Relaxed structures from a DFT study of interstitial Be at the As core of the 90° Shockley partial in BAs (F-43m)

They can include metastable forms and reference structures, such as a clean host or a free molecule. Learned potentials proposed many of the starting structures, and made any amorphous part.

The defect in the dipole's cell (As288B288Be), relaxed in r2SCAN:
577
Lattice="16.5858 -16.6472 0.0114 18.557 16.6472 -0.0169 0 0 13.5337" pbc="T T T"
As 17.345 -14.211 0.023
B 19.253 -13.495 0.027
As 19.163 -11.425 0.017
B 15.275 -10.728 0.022
B 21.076 -10.706 0.012
As 9.273 -8.679 0.014
As 21.041 -8.656 0.009
As 15.212 -8.647 0.013
B 17.171 -7.963 0.015
As 17.182 -5.887 0.014
As 22.975 -5.936 0.003
B 24.912 -5.303 0.02
B 7.255 -5.172 0.01
B 13.264 -5.177 0.01
B 19.143 -5.201 0.012
As 24.935 -3.278 0.021
As 30.623 -3.196 0.017
As 7.192 -3.079 0.005
As 13.342 -3.088 0.012
As 19.22 -3.128 0.014
B 26.842 -2.597 0.033
B 3.218 -2.432 0.026
B 15.356 -2.416 0.012
B 21.184 -2.444 0.008
As 21.356 -0.369 0
As 32.321 -0.386 0.009
As 15.57 -0.34 0.026
B 1.003 0.349 0.039
B 17.552 0.35 0.01
B 30.361 0.252 0.042
As 17.788 2.423 0.012
As 6.497 2.488 0.008
As 12.065 2.554 0.025
B 25.807 2.987 -0.002
B 19.778 3.116 0.01
B 31.938 3.119 0.016
B 14.001 3.179 0.01
As 25.829 5.112 -0.002
As 14.076 5.23 0.008
As 19.885 5.191 0.008
B 16.019 5.906 0.006
B 21.869 5.874 0.009
As 16.051 7.967 0.005
As 21.902 7.959 0.006
B 12.191 8.647 0.007
B 17.993 8.66 0.003
B 23.872 8.652 0.007
As 12.177 10.689 0.016
As 17.975 10.731 0.002
As 23.858 10.749 0.003
B 14.097 11.395 0
B 19.914 11.43 0.002
As 19.841 13.505 0.004
B 15.935 14.175 0.002
As 3.001 -0.341 0.069
B 6.748 0.393 0.08
B 11.604 0.57 0.299
B 9.953 0.565 0.995
As 9.33 2.542 1.528
As 10.305 -3.006 1.592
B 7.369 5.969 1.644
As 14.472 -14.254 1.716
B 16.372 -13.488 1.718
As 16.26 -11.424 1.711
As 22.048 -11.397 1.695
B 12.259 -10.789 1.71
B 18.191 -10.725 1.709
As 12.236 -8.663 1.701
As 18.146 -8.655 1.706
As 23.936 -8.649 1.678
B 8.284 -7.966 1.708
B 14.219 -7.974 1.709
B 20.085 -7.961 1.703
B 25.88 -8.003 1.695
As 25.876 -5.977 1.701
As 14.228 -5.873 1.709
As 20.095 -5.898 1.703
As 8.289 -5.839 1.697
B 27.795 -5.282 1.723
B 16.214 -5.196 1.709
B 22.041 -5.223 1.697
B 10.279 -5.126 1.651
As 22.102 -3.157 1.699
As 27.787 -3.238 1.733
As 4.247 -3.105 1.72
As 16.291 -3.114 1.713
B 24.05 -2.504 1.702
B 29.687 -2.511 1.712
B 6.202 -2.366 1.732
B 12.387 -2.354 1.685
B 18.279 -2.428 1.708
As 29.37 -0.471 1.707
As 18.453 -0.351 1.712
As 24.162 -0.411 1.69
B 20.435 0.339 1.697
B 33.251 0.305 1.697
B 14.693 0.365 1.73
As 26.708 2.273 1.728
As 14.898 2.441 1.705
As 20.726 2.407 1.701
As 3.651 2.453 1.711
B 28.847 2.948 1.705
B 16.86 3.126 1.705
B 22.766 3.075 1.699
B 5.525 3.195 1.691
B 11.18 3.308 1.686
Be 30.907 3.781 1.697
As 28.769 5.124 1.698
As 16.963 5.198 1.699
As 22.848 5.163 1.7
As 11.206 5.311 1.692
B 24.853 5.826 1.706
B 13.143 5.94 1.696
B 18.925 5.891 1.699
As 24.872 7.948 1.698
As 13.158 7.977 1.697
As 18.963 7.967 1.697
B 15.089 8.662 1.695
B 20.922 8.662 1.697
As 15.07 10.717 1.694
As 20.909 10.744 1.696
B 16.994 11.419 1.694
B 22.863 11.454 1.696
As 16.922 13.485 1.691
B 18.835 14.191 1.694
As 18.638 16.283 1.7
As 12.728 -0.283 1.77
B 26.177 0.245 1.792
B 3.974 0.374 1.773
As 6.041 -0.267 1.871
As 9.848 -0.237 3.03
B 9.406 -2.3 3.293
B 30.388 0.259 3.334
B 8.354 3.279 3.25
As 8.336 5.301 3.314
As 17.351 -14.209 3.414
B 19.256 -13.489 3.41
As 19.165 -11.423 3.403
B 15.279 -10.729 3.4
B 21.082 -10.717 3.394
As 9.272 -8.68 3.4
As 21.045 -8.662 3.392
As 15.215 -8.649 3.402
B 11.245 -7.96 3.393
B 17.173 -7.964 3.398
B 22.975 -7.978 3.377
As 17.184 -5.889 3.398
As 22.976 -5.939 3.385
As 11.258 -5.834 3.369
B 24.917 -5.312 3.384
B 13.252 -5.161 3.402
B 19.144 -5.201 3.395
B 7.307 -5.112 3.399
As 24.929 -3.292 3.386
As 30.639 -3.199 3.392
As 13.309 -3.063 3.411
As 19.221 -3.13 3.396
As 7.299 -2.974 3.394
B 3.202 -2.436 3.404
B 15.338 -2.408 3.41
B 21.183 -2.447 3.392
As 21.335 -0.372 3.387
As 32.35 -0.384 3.395
As 2.983 -0.343 3.42
As 15.543 -0.333 3.45
B 23.288 0.29 3.375
B 1.008 0.351 3.4
B 11.79 0.395 3.445
B 17.545 0.352 3.424
As 23.704 2.349 3.411
As 29.962 2.319 3.42
As 17.79 2.425 3.4
As 12.027 2.482 3.373
As 6.475 2.557 3.397
B 25.815 2.987 3.447
B 13.976 3.143 3.393
B 19.782 3.117 3.394
B 31.945 3.119 3.383
As 25.831 5.112 3.421
As 14.064 5.209 3.387
As 19.889 5.195 3.39
B 27.823 5.842 3.42
B 16.012 5.892 3.389
B 21.875 5.879 3.389
B 10.255 5.971 3.376
As 10.255 7.995 3.385
As 16.046 7.957 3.386
As 21.91 7.97 3.387
B 12.195 8.651 3.388
B 17.989 8.655 3.388
B 23.887 8.671 3.387
As 12.185 10.689 3.393
As 17.972 10.726 3.385
As 23.885 10.783 3.384
B 14.105 11.393 3.391
B 19.909 11.425 3.386
As 19.834 13.5 3.385
B 15.948 14.175 3.385
As 13.322 -11.411 3.45
B 26.832 -2.596 3.456
As 26.578 -0.594 3.674
B 6.929 0.562 3.697
B 8.572 0.557 4.405
As 24.267 -0.554 4.938
As 9.192 2.522 4.929
As 10.293 -3.007 5.042
As 29.534 -0.411 5.05
B 7.377 5.958 5.031
As 14.416 -14.227 5.111
B 16.341 -13.501 5.098
As 16.251 -11.429 5.104
As 22.045 -11.387 5.094
B 12.264 -10.739 5.117
B 18.184 -10.729 5.094
As 18.143 -8.659 5.092
As 12.253 -8.646 5.086
As 23.942 -8.649 5.065
B 8.283 -7.967 5.094
B 14.225 -7.957 5.091
B 20.082 -7.967 5.085
B 25.878 -7.982 5.084
As 25.877 -5.951 5.089
As 14.24 -5.869 5.088
As 20.093 -5.906 5.086
As 8.288 -5.844 5.087
B 27.814 -5.301 5.101
B 16.221 -5.192 5.089
B 22.037 -5.235 5.078
B 10.273 -5.128 5.069
As 27.804 -3.271 5.117
As 22.092 -3.184 5.079
As 4.227 -3.123 5.088
As 16.305 -3.115 5.092
B 24.034 -2.567 5.069
B 29.675 -2.509 5.077
B 6.16 -2.37 5.085
B 18.292 -2.426 5.09
B 12.338 -2.348 5.124
As 18.487 -0.351 5.101
B 20.464 0.343 5.087
B 33.279 0.338 5.077
B 3.852 0.37 5.127
As 26.985 2.328 5.13
As 14.883 2.441 5.095
As 20.727 2.414 5.087
As 3.646 2.46 5.094
B 16.856 3.123 5.089
B 22.749 3.093 5.085
B 28.946 3.092 5.114
B 5.528 3.216 5.094
B 11.13 3.178 5.061
As 11.178 5.237 5.062
As 16.961 5.197 5.083
As 22.843 5.176 5.084
As 28.872 5.172 5.092
B 13.122 5.904 5.076
B 18.925 5.887 5.083
B 24.841 5.854 5.092
As 13.147 7.954 5.076
As 18.962 7.963 5.08
As 24.867 7.961 5.082
B 15.086 8.642 5.077
B 20.921 8.655 5.08
As 15.074 10.697 5.073
As 20.905 10.737 5.077
B 16.995 11.414 5.077
B 22.856 11.442 5.076
As 16.931 13.485 5.075
B 18.845 14.197 5.08
As 18.666 16.293 5.087
As 5.804 -0.287 5.176
As 12.495 -0.258 5.247
B 27.567 0.289 5.218
B 14.574 0.372 5.153
As 8.679 -0.267 6.408
B 9.136 -2.33 6.667
As 21.432 -0.376 6.742
B 23.473 0.297 6.717
B 30.421 0.292 6.74
As 23.75 2.364 6.746
B 8.349 3.258 6.662
As 8.326 5.285 6.718
As 17.34 -14.207 6.799
B 19.249 -13.492 6.794
As 13.293 -11.442 6.795
As 19.164 -11.421 6.788
B 15.244 -10.732 6.79
B 21.078 -10.699 6.78
As 9.278 -8.677 6.785
As 15.21 -8.651 6.785
As 21.048 -8.646 6.777
B 11.251 -7.96 6.774
B 17.168 -7.962 6.783
B 22.984 -7.959 6.76
As 11.272 -5.852 6.753
As 17.185 -5.885 6.783
As 22.993 -5.911 6.77
B 24.939 -5.256 6.781
B 7.255 -5.17 6.778
B 13.265 -5.174 6.779
B 19.149 -5.199 6.779
As 24.972 -3.205 6.788
As 30.647 -3.221 6.759
As 7.191 -3.078 6.772
As 13.344 -3.086 6.78
As 19.231 -3.125 6.781
B 26.919 -2.586 6.829
B 3.219 -2.431 6.796
B 15.358 -2.414 6.782
B 21.204 -2.446 6.772
As 32.369 -0.377 6.765
As 3.006 -0.339 6.844
As 15.576 -0.339 6.798
B 1.014 0.353 6.817
B 6.746 0.393 6.848
B 17.563 0.351 6.785
As 17.793 2.423 6.782
As 30 2.365 6.791
As 6.496 2.488 6.776
As 12.064 2.554 6.792
B 25.824 3.012 6.776
B 19.785 3.115 6.78
B 31.935 3.128 6.783
B 13.999 3.18 6.777
As 25.843 5.128 6.769
As 14.076 5.231 6.773
As 19.887 5.191 6.777
B 27.832 5.848 6.776
B 10.252 5.95 6.751
B 16.019 5.906 6.774
B 21.871 5.872 6.778
As 10.254 7.981 6.757
As 16.051 7.966 6.772
As 21.903 7.959 6.774
B 12.195 8.636 6.769
B 17.993 8.66 6.771
B 23.871 8.654 6.775
As 12.187 10.671 6.776
As 17.976 10.73 6.771
As 23.858 10.75 6.77
B 14.107 11.376 6.758
B 19.914 11.431 6.771
As 19.842 13.506 6.774
B 15.949 14.177 6.762
As 27.222 -0.585 7.056
B 11.603 0.57 7.066
B 9.952 0.565 7.762
As 29.477 -0.555 8.337
As 9.329 2.541 8.294
As 23.936 -8.646 8.446
B 10.279 -5.123 8.417
As 10.305 -3.005 8.358
B 7.368 5.971 8.411
As 14.417 -14.22 8.484
B 16.339 -13.499 8.486
As 16.245 -11.427 8.479
As 22.047 -11.395 8.462
B 12.251 -10.777 8.475
B 18.18 -10.727 8.477
As 12.238 -8.667 8.468
As 18.145 -8.655 8.473
B 8.286 -7.961 8.474
B 14.214 -7.965 8.476
B 20.086 -7.957 8.47
B 25.877 -7.999 8.46
As 25.875 -5.97 8.468
As 14.233 -5.871 8.476
As 20.103 -5.893 8.47
As 8.289 -5.837 8.464
B 27.812 -5.331 8.49
B 16.217 -5.191 8.475
B 22.052 -5.212 8.464
As 27.813 -3.313 8.519
As 4.246 -3.105 8.489
As 16.3 -3.111 8.48
As 22.124 -3.144 8.469
B 29.707 -2.579 8.457
B 24.079 -2.484 8.479
B 6.201 -2.366 8.5
B 12.387 -2.353 8.452
B 18.292 -2.425 8.474
As 18.494 -0.353 8.473
As 24.257 -0.402 8.465
As 12.729 -0.282 8.537
B 20.507 0.337 8.46
B 33.244 0.341 8.467
B 3.975 0.375 8.545
B 14.692 0.366 8.496
As 26.74 2.312 8.504
As 14.898 2.443 8.471
As 20.749 2.407 8.465
As 3.646 2.453 8.48
B 28.864 2.979 8.467
B 16.861 3.128 8.472
B 22.786 3.068 8.467
B 5.522 3.196 8.459
B 11.179 3.307 8.452
As 28.827 5.116 8.46
As 16.963 5.2 8.466
As 22.856 5.16 8.465
As 11.206 5.31 8.458
B 24.856 5.834 8.472
B 13.143 5.937 8.463
B 18.926 5.891 8.466
As 13.16 7.973 8.465
As 18.963 7.967 8.464
As 24.874 7.953 8.464
B 15.09 8.66 8.464
B 20.922 8.662 8.464
As 15.071 10.715 8.463
As 20.909 10.745 8.464
B 16.993 11.419 8.462
B 22.863 11.455 8.464
As 16.921 13.487 8.459
B 18.832 14.197 8.463
As 18.628 16.289 8.474
As 6.04 -0.266 8.641
B 26.232 0.283 8.581
As 9.847 -0.237 9.797
B 8.353 3.278 10.017
B 22.975 -7.974 10.144
B 11.245 -7.949 10.15
As 11.257 -5.831 10.136
B 9.406 -2.3 10.06
As 32.287 -0.382 10.128
B 30.261 0.294 10.12
As 29.967 2.369 10.139
As 12.027 2.483 10.14
B 31.919 3.118 10.147
As 8.335 5.3 10.08
B 10.254 5.97 10.142
As 17.336 -14.208 10.177
B 19.246 -13.49 10.18
As 13.287 -11.45 10.157
As 19.16 -11.424 10.167
B 15.24 -10.739 10.166
B 21.079 -10.717 10.16
As 9.276 -8.68 10.161
As 15.209 -8.657 10.163
As 21.045 -8.66 10.158
B 17.167 -7.965 10.163
As 17.186 -5.889 10.163
As 22.979 -5.932 10.155
B 24.917 -5.297 10.155
B 13.253 -5.158 10.167
B 19.148 -5.199 10.161
B 7.307 -5.111 10.165
As 24.947 -3.269 10.166
As 30.634 -3.202 10.178
As 13.311 -3.062 10.176
As 19.233 -3.126 10.162
As 7.299 -2.974 10.162
B 26.863 -2.601 10.198
B 3.199 -2.435 10.172
B 15.341 -2.407 10.174
B 21.199 -2.441 10.161
As 21.397 -0.369 10.172
As 2.976 -0.342 10.19
As 15.551 -0.333 10.209
B 23.382 0.288 10.187
B 0.997 0.353 10.171
B 11.79 0.396 10.211
B 17.558 0.352 10.179
As 17.795 2.424 10.162
As 23.725 2.353 10.189
As 6.474 2.557 10.164
B 25.812 3.009 10.209
B 13.976 3.144 10.159
B 19.788 3.114 10.155
As 25.838 5.124 10.182
As 14.063 5.21 10.155
As 19.891 5.193 10.155
B 27.83 5.843 10.15
B 16.011 5.894 10.157
B 21.877 5.877 10.153
As 10.254 7.994 10.15
As 16.045 7.959 10.155
As 21.911 7.968 10.152
B 12.196 8.64 10.159
B 17.988 8.656 10.156
B 23.887 8.671 10.153
As 12.186 10.671 10.171
As 17.97 10.727 10.154
As 23.886 10.783 10.151
B 14.099 11.389 10.161
B 19.907 11.426 10.154
As 19.83 13.501 10.153
B 15.937 14.18 10.151
As 26.646 -0.588 10.351
B 6.93 0.562 10.464
B 8.573 0.558 11.172
As 9.192 2.523 11.695
B 12.26 -10.741 11.83
As 23.939 -8.652 11.831
As 12.252 -8.647 11.841
B 25.875 -7.987 11.848
B 22.033 -5.234 11.848
B 10.273 -5.129 11.834
As 10.293 -3.007 11.81
B 20.457 0.343 11.847
B 33.217 0.334 11.845
B 28.932 3.094 11.832
B 11.13 3.179 11.827
As 11.178 5.238 11.829
As 16.961 5.197 11.849
As 28.867 5.172 11.836
B 13.122 5.904 11.846
B 18.926 5.887 11.847
B 7.375 5.956 11.797
As 13.146 7.955 11.85
As 18.962 7.963 11.846
As 24.867 7.96 11.848
B 15.083 8.646 11.847
B 20.921 8.654 11.845
As 15.067 10.704 11.849
As 20.905 10.736 11.843
B 16.99 11.418 11.845
B 22.856 11.441 11.842
As 16.919 13.49 11.845
B 18.835 14.198 11.847
As 18.633 16.29 11.844
As 14.4 -14.229 11.853
B 16.331 -13.506 11.872
As 16.245 -11.433 11.854
As 22.044 -11.389 11.859
B 18.18 -10.732 11.86
As 18.14 -8.661 11.855
B 8.282 -7.968 11.853
B 14.223 -7.958 11.851
B 20.079 -7.968 11.851
As 25.869 -5.959 11.856
As 14.24 -5.87 11.852
As 20.091 -5.907 11.852
As 8.288 -5.845 11.853
B 27.805 -5.302 11.869
B 16.221 -5.193 11.854
As 27.785 -3.272 11.884
As 22.094 -3.179 11.853
As 4.226 -3.124 11.854
As 16.305 -3.115 11.855
B 24.036 -2.565 11.86
B 29.651 -2.504 11.863
B 6.16 -2.371 11.851
B 18.292 -2.425 11.852
B 12.338 -2.348 11.89
As 24.295 -0.543 11.877
As 18.485 -0.35 11.858
As 29.457 -0.416 11.859
As 5.804 -0.288 11.942
B 27.526 0.298 11.922
B 3.853 0.37 11.892
B 14.576 0.372 11.914
As 26.974 2.331 11.874
As 14.883 2.441 11.859
As 20.724 2.413 11.852
As 3.645 2.458 11.858
B 16.857 3.122 11.852
B 22.743 3.093 11.852
B 5.527 3.214 11.86
As 22.841 5.174 11.85
B 24.84 5.853 11.852
As 12.496 -0.258 12.011
As 8.68 -0.267 13.175
B 9.136 -2.33 13.433
B 8.351 3.258 13.429
As 13.317 -11.41 13.504
B 11.25 -7.971 13.532
B 22.973 -7.975 13.527
As 11.271 -5.856 13.521
As 26.603 -0.586 13.508
B 23.331 0.287 13.508
As 23.707 2.347 13.522
As 29.954 2.317 13.516
As 8.327 5.285 13.484
B 27.82 5.843 13.51
B 10.253 5.95 13.518
As 10.253 7.981 13.524
